Calculated properties

crystal; space group; functional; result
tetragonal LaZnGaAl2; I-4m2, #119; r2SCAN; "average Bader charge of La 1.41 e; average Bader charge of Zn -0.95 e; average Bader charge of Ga -1.37 e; average Bader charge of Al 0.45 e"
V2MoCr3; Cmmm; r2SCAN; "average Bader charge of V 0.53 e; average Bader charge of Mo -0.45 e; average Bader charge of Cr -0.21 e"
monoclinic InSb2Se4Br; C2/m, #12; r2SCAN+rVV10; "average Bader charge of In 1.29 e; average Bader charge of Sb 1.03 e; average Bader charge of Se -0.68 e; average Bader charge of Br -0.61 e"
rhombohedral K2CaGeCl6; R3, #146; r2SCAN+rVV10; "average Bader charge of K 0.88 e; average Bader charge of Ca 1.58 e; average Bader charge of Ge 1.22 e; average Bader charge of Cl -0.76 e"